Computed values

compound & system & theory & remark & result \\
\hline
MoCpN(CO) adsorbed on Mo(110) & - & rev-vdW-DF2 & - & q$_{Bader}$(ads) -1.84 e; Δφ on adsorption at 1.12 nm² per adsorbate -0.62 eV; largest harmonic frequency of the adsorbed species 3157 cm^-1 \\
Ir(CO)$_{4}$* on Ir(111) & - & rev-vdW-DF2 & a ligand is bound by another atom than usual; some starts fell apart, so it may be short-lived & q$_{Bader}$(ads) -0.48 e; Δφ on adsorption at 1.03 nm² per adsorbate 0.36 eV; largest harmonic frequency of the adsorbed species 2036 cm^-1 \\
Si$_{2}$H$_{6}$ on O/Ru(0001) at an O precoverage of 5.9 atoms/nm² & slab area 1.02 × 10⁻¹⁴ cm² per cell & rev-vdW-DF2 & an adsorbate has partly split; it may split as it lands & q$_{Bader}$(ads) 0.52 e; adsorption-induced work function change -0.61 eV; largest harmonic frequency of the adsorbed species 2158 cm^-1 \\
SiH$_{2}$Cl$_{2}$ on amorphous SiO$_{2}$ bearing 2.1 nm⁻² –OSi(CH3)3 and 2.1 nm⁻² OH & associative (non-dissociative) adsorption at 0.69 nm⁻² & r²SCAN+rVV10 & distant slab atoms move, so it may depend on the cell's size; one small patch, and a learned potential made the glass; the surface is metastable, as it has a lower form & total Bader charge summed over the adsorbate atoms, net of nuclear charge 0.00 e; ΔE$_{vac}$ on adsorption 0.26 eV \\
H$_{2}$ on O/Rh(111) at an O precoverage of 11.9 atoms/nm² & slab area 1.01 × 10⁻¹⁴ cm² per cell & rev-vdW-DF2 & - & q$_{Bader}$(ads) 0.09 e; adsorption-induced work function change -0.31 eV; largest harmonic frequency of the adsorbed species 3019 cm^-1 \\
SiH$_{3}$(NiPr$_{2}$) adsorbed on Si(111)-(1×1)-H with monolayer H termination of the top Si atoms & associative (non-dissociative) adsorption at 0.87 nm⁻² & r²SCAN+rVV10 & - & total Bader charge summed over the adsorbate atoms, net of nuclear charge 0.00 e; ΔE$_{vac}$ on adsorption -0.26 eV \\